Simulation summary

Crystal, Symmetry, System, Functional, Root-mean-square displacement of Ge along one axis at 298 K by PBEsol [Å]
LaRe4Ge2, Cmmm, element: Ge, "PBEsol, harmonic", 0.064
ReAlGe (rhenium aluminum germanide), I4mm, element: Ge, "PBEsol, harmonic", 0.058